Simulation summary

Au1 Cu1 Mn4 Pt2 (space group #21) / BEEF-vdW / D(E) averaged from about 0.2 eV below to about 0.2 eV above EF 0.396 states/eV per atom / electron spin polarization in an energy window around EF -5.96 % / largest local magnetic moment (spin contribution) 3.681 μB
Bi2 Mg7 (space group #162), on the lattice of In7Bi2 / HSE (remark: doubtful) / D(E) averaged from about 0.2 eV below to about 0.2 eV above EF 0.564 states/eV per atom
Ge1 Pd1 Pt1 Si1 (space group #99) / r²SCAN / D(E) averaged from about 0.2 eV below to about 0.2 eV above EF 0.172 states/eV per atom / average vF 8.408 10⁵ m/s / G_VRH 64.11 GPa / isotropic Young's modulus in the Voigt–Reuss–Hill (VRH) scheme 169.6 GPa / elastic constant C11 185.4 GPa / elastic constant C12 131.8 GPa
Ag2 Ba1 Ge2 (space group #139) / MVS / D(E) averaged from about 0.2 eV below to about 0.2 eV above EF 0.358 states/eV per atom
Ca1 In4 Pd2 Si2 Sr1 (space group #5) / HSEsol / D(E) averaged from about 0.2 eV below to about 0.2 eV above EF 0.216 states/eV per atom
Co2 Ir1 Si5 Ti1 (space group #156), -1% biaxial strain in the (0001) plane / DFT-LDA / D(E) averaged from about 0.2 eV below to about 0.2 eV above EF 0.571 states/eV per atom
Ir1 Sn2 (space group #140) / GGA-PBEsol / D(E) averaged from about 0.2 eV below to about 0.2 eV above EF 0.351 states/eV per atom
Au1 P1 Pd5 (space group #123) / MS-PBEl / D(E) averaged from about 0.2 eV below to about 0.2 eV above EF 0.494 states/eV per atom
In2 Se1 (space group #12), on the lattice of In2Te / GGA-PBEsol (remark: doubtful) / D(E) averaged from about 0.2 eV below to about 0.2 eV above EF 0.220 states/eV per atom
Au1 Lu1 Si1 (space group #187) / vdW-DF-cx / D(E) averaged from about 0.2 eV below to about 0.2 eV above EF 0.261 states/eV per atom
Cu3SbS4 (space group P-43m) / TM / D(E) averaged from about 0.2 eV below to about 0.2 eV above EF 0.243 states/eV per atom
S6 Ta2 V1 (space group #162) / rev-vdW-DF2 / D(E) averaged from about 0.2 eV below to about 0.2 eV above EF 0.512 states/eV per atom / electron spin polarization in an energy window around EF 25.63 % / largest local magnetic moment (spin contribution) 1.123 μB
Al2 Hf2 Li1 Ni3 (space group #156), on the lattice of Hf2PdNi3Al2 / optPBE-vdW / D(E) averaged from about 0.2 eV below to about 0.2 eV above EF 0.631 states/eV per atom
epsilon-Ti2N (space group P42/mnm), +2.4% biaxial strain in the (100) plane / rVV10 / D(E) averaged from about 0.2 eV below to about 0.2 eV above EF 0.532 states/eV per atom / E_strained − E_unstrained 14.20 meV per atom / average in-plane stress (tensile positive) 7.543 GPa
PdSi2 (space group I4/mmm) / GGA-PBEsol / D(E) averaged from about 0.2 eV below to about 0.2 eV above EF 0.482 states/eV per atom / average vF 6.632 10⁵ m/s / total energy with respect to the C2/m structure 209.5 meV per atom
CdZnSe2 (space group P4/mmm) / HSE / D(E) averaged from about 0.2 eV below to about 0.2 eV above EF 0.172 states/eV per atom / average vF 3.352 10⁵ m/s
Mg1 Pt2 Sc3 (space group #123) / HSE / D(E) averaged from about 0.2 eV below to about 0.2 eV above EF 0.400 states/eV per atom
CrB-type VB (space group #63), -2.25% uniaxial strain along [100], other dimensions held / r²SCAN / D(E) averaged from about 0.2 eV below to about 0.2 eV above EF 0.283 states/eV per atom / average vF 4.333 10⁵ m/s / E_strained − E_unstrained 8.006 meV per atom / longitudinal stress in uniaxial tension (+) or compression (−) -12.81 GPa
C4 Hf1 Mo1 Ti2 (space group #12), +0.75% biaxial strain in the (001) plane / r²SCAN / D(E) averaged from about 0.2 eV below to about 0.2 eV above EF 0.322 states/eV per atom / E_strained − E_unstrained 2.280 meV per atom / average in-plane stress (tensile positive) 4.511 GPa
W (space group Im-3m), -2.25% uniaxial strain along [111] / r²SCAN / D(E) averaged from about 0.2 eV below to about 0.2 eV above EF 0.388 states/eV per atom / average vF 8.510 10⁵ m/s / longitudinal stress in uniaxial tension (+) or compression (−) -10.81 GPa
Cr1 O6 Se1 (space group #123) / LAK / D(E) averaged from about 0.2 eV below to about 0.2 eV above EF 0.452 states/eV per atom
Co8 Ge1 (space group #139) / r²SCAN / D(E) averaged from about 0.2 eV below to about 0.2 eV above EF 0.702 states/eV per atom / electron spin polarization in an energy window around EF -54.37 % / largest local magnetic moment (spin contribution) 1.823 μB
Cu1 In2 Pd2 (space group #164) / v2-sregTM / D(E) averaged from about 0.2 eV below to about 0.2 eV above EF 0.418 states/eV per atom
Ga1 Hf1 Rh6 (space group #123) / r2SCAN-L / D(E) averaged from about 0.2 eV below to about 0.2 eV above EF 0.815 states/eV per atom